First-principles data

Compound & Space group & Theory & Mean Bader atomic volume of gold [Å³] & Mean Bader atomic volume of tin [Å³] & Mean Bader atomic volume of tellurium [Å³] \\
\hline
AuSn3Te2 & I4/mmm, no. 139 & r2SCAN+rVV10 & 28.6 & 23.8 & 33.9 \\